Calculated properties

Q: What does r2SCAN give for titanium arsenide (Ti2As) [I4/mmm, No. 139]?
A: The bulk modulus is 144 GPa.

Q: What does r2SCAN give for Mn3ReO6 [Pc]?
A: The bulk modulus is 134 GPa.

Task: estimate the r2SCAN result for niobium gallium nitride (Nb3GaN) [Cmcm, No. 63].
Answer: bulk modulus 220 GPa

Task: estimate the r2SCAN result for FeAl31O48 [R3].
Answer: bulk modulus 255 GPa

Task: estimate the r2SCAN+rVV10 result for strontium vanadium oxide (Sr5V3O13) [P6_3/m, No. 176].
Answer: bulk modulus 79 GPa

Q: What does r2SCAN+rVV10 give for AgAlTeS [Cc]?
A: The bulk modulus is 59 GPa.

Task: estimate the r2SCAN result for copper germanide (Cu6Ge) [R-3, No. 148].
Answer: bulk modulus 154 GPa

Q: What does r2SCAN give for barium niobium oxide (BaNb2O6) [Pbam, No. 55]?
A: The bulk modulus is 121 GPa.

Task: estimate the r2SCAN+rVV10 result for CuC2H4SI [P4/n, No. 85].
Answer: bulk modulus 15 GPa

Task: estimate the r2SCAN result for intermetallic Ca3Au5 [P-62m, No. 189].
Answer: bulk modulus 68 GPa

Task: estimate the r2SCAN result for barium oxide (BaO) [F-43m, No. 216].
Answer: bulk modulus 53 GPa
As measured, BaO (halite, Fm-3m) has a bulk modulus of 66.2 GPa (isothermal).

Q: What does r2SCAN give for HfPtZn2 [F-43m]?
A: The bulk modulus is 157 GPa.